Simulation summary

RuCp2 adsorbed on Ru(0001), with a quarter layer of O in hcp hollows (2×2) (molecular adsorption, coverage 0.99 nm⁻²) was studied in RPA@PBEsol//r2SCAN+rVV10 (remark: not checked against measurements), where its energy of adsorption, negative when adsorption is favorable equals -0.76 eV.